Q: What does PBEsol on HSE06 geometries give for N incorporated on the As sublattice complexed with an As-site vacancy in gallium monoarsenide (GaAs) (charge 0, spin 1/2, about C1 symmetry, nucleus: As with 4 Ga at 2.44 to 2.56 Å, 2.56 Å from the atom with the most spin) (remark: this charge is never the stable one; the sign means little, as η is near 1)?
A: The arsenic-75 quadrupolar coupling constant CQ is 29.5 MHz.